Simulation summary

Within r2SCAN, Fe4AlGe (#156) is found to have a formation energy from the elements of 0.01 eV/atom. Within r2SCAN+rVV10, In3GaSb4 (#215) is found to have a formation energy from the elements of 0.01 eV/atom. Fe11O12 (#2) was studied in r2SCAN+U, where its largest local moment equals 3.88 μ_B, its volume magnetization μ_0M equals 0.00 T and its ferromagnetic stabilization energy relative to the lowest competing magnetic order equals -52 meV per magnetic atom. Within r2SCAN+U, by a search for non-collinear orders, Mn5O8 (#12) is found to have a net magnetic moment (non-collinear calculation) of 0.00 μB per formula unit.